First-principles data

| crystal | space group | system | functional | remark | theoretical energy gap [eV] | measured |
|---|---|---|---|---|---|---|
| LuSiO | R-3m | - | HSE06 | - | 1.29 | - |
| Cu<sub>3</sub>As<sub>2</sub>O<sub>8</sub> | P-1 | - | HSE06 | not the ground state | 3.34 | - |
| Cu<sub>6</sub>MgGe | Cmmm | Cmmm configuration | MS-B86bl | - | 0.00 | - |
| SnC<sub>2</sub>N<sub>2</sub>Se<sub>2</sub> | P-1 | P = 3 GPa | evGW0@r2SCAN | - | 3.36 | - |
| CaMnRuSi<sub>2</sub> | I-4m2 | magnetic ordering: UUD | HSE06 | - | 0.00 | - |
| HfTaSnSe6 | Cm | - | HSE06+D3(BJ) | - | 0.00 | - |
| Th2NAsO | P1 | - | HSE06 | - | 1.32 | - |
| MgCd2Hg2Te5 | Imm2 | - | r2SCAN0 | - | 1.80 | - |
| Ti<sub>3</sub>Al | P6<sub>3</sub>/mmc | +1% (11-20) biaxial strain, out-of-plane dimension fixed | N12 | - | 0.00 | unstrained Ti3Al (P63/mmc): band gap = 0 eV (metallic, no gap) |
| SnBr2 | Pnma | -3% uniaxial strain along [001] | DD-r2SCANH | - | 3.55 | unstrained SnBr2 (Pnma): band gap = 3.4 eV |
| In<sub>2</sub>SSe<sub>2</sub> | Immm | - | LDA | - | 0.00 | - |
| K<sub>5</sub>CuBi<sub>2</sub> | R-3m | - | HSE06 | - | 0.72 | - |
| ordered Al<sub>0.5</sub>Ga<sub>0.5</sub>Te | P4/nmm | under biaxial strain of -0.5% in the (001) plane | HSE06 | - | 0.00 | - |
| Mg<sub>6</sub>MnO<sub>8</sub> | Fm-3m | [001] axis strained by +1%, remaining dimensions unchanged | BEEF-vdW | - | 2.44 | - |
| Ca2V3O8 | C2/m | +1.5% biaxial strain in the (001) plane | HSE06 | - | 2.56 | - |
| SrPt<sub>2</sub>SnGe | P4/nmm | - | HSE06 | - | 0.00 | - |
| CdO | Pm-3m | - | HSEsol | - | 0.00 | CdO (phase not stated): band gap = 0.84 eV (low-temperature data where available) |
| La<sub>2</sub>Pt<sub>2</sub>Pd<sub>4</sub>B | I4/mmm | - | r²SCAN | - | 0.00 | - |
| Te<sub>2</sub>Se | P6<sub>3</sub>mc | uniaxial strain ∥ [0001]: +1.5% | HSE06+D3 | - | 0.90 | - |
| Mn4NiC2As | P-6m2 | +0.8% biaxial strain in the (11-20) plane | mBEEF | - | 0.00 | - |
| CaMgMo<sub>2</sub>N<sub>6</sub> | P1 | +2% (010) biaxial strain, out-of-plane dimension fixed | SCAN | - | 0.53 | - |
| MgCd<sub>3</sub>Ga<sub>5</sub> | Fmm2 | sheared by +3.6% between the [100] and [001] axes | r2SCAN-L | - | 0.00 | - |
| Zr<sub>3</sub>Ir<sub>2</sub>Cu | Cmmm | - | MGGAC | - | 0.00 | - |
| W<sub>2</sub>MoSe<sub>6</sub> | P-6m2 | +1.5% (0001) biaxial strain, out-of-plane dimension fixed | vdW-DF3-opt1 | - | 0.91 | - |
| Ir<sub>4</sub>CuAl<sub>3</sub> | Pmmm | - | r²SCAN | - | 0.00 | - |
| alpha-Ga<sub>4</sub>GeO<sub>8</sub> | - | uniaxial strain ∥ [010]: +3% | GLLB-SC | - | 4.41 | - |
| CdSnZn<sub>2</sub>O<sub>4</sub> | P2/m | - | vdW-DF2 | - | 0.22 | - |
| double perovskite LiLa<sub>2</sub>RuO<sub>6</sub> | - | uniaxial strain ∥ [100]: +1% | HSE06 | - | 2.28 | - |
| Fe<sub>3</sub>RhSi<sub>4</sub> | R3 | - | PBEsol+SOC | - | 0.00 | - |
| Sn<sub>3</sub>S | Pmm2 | - | GGA-PBEsol | - | 0.00 | - |
| NbRuMo<sub>6</sub> | P4/mmm | - | WC | - | 0.00 | - |
| BaCdAsF | P4/nmm | +1.5% uniaxial strain along [001] | evGW0@PBEsol | - | 1.70 | - |